Simulation summary

Formula & System & Method & Remark & Result \\
\hline
Al(CH3)2 adsorbed on Al-terminated RuAl(100) precovered with 22.3 Ru per nm² & 1.07 nm² cell & rev-vdW-DF2 & this method missed its lab check on clean surfaces; the program warned about an electronic state; an adsorbed state may be short-lived; the layer is metastable & ΔEf (vs. Al(s), CH4(g), H2(g)) -1.85 eV; E_ads − E_ads(clean surface), positive if weaker -2.70 eV \\
isolated neutral Cl–Ir atom pair & lowest-energy spin-unrestricted solution found & scalar-relativistic r2SCAN & - & spin-squared expectation value ⟨S²⟩ at 0.3 Å 0.00; spin-squared expectation value ⟨S²⟩ at 0.35 Å 0.00; spin-squared expectation value ⟨S²⟩ at 0.4 Å 0.00; spin-squared expectation value ⟨S²⟩ at 0.45 Å 0.00; spin-squared expectation value ⟨S²⟩ at 0.5 Å 0.00; spin-squared expectation value ⟨S²⟩ at 0.6 Å 0.00 \\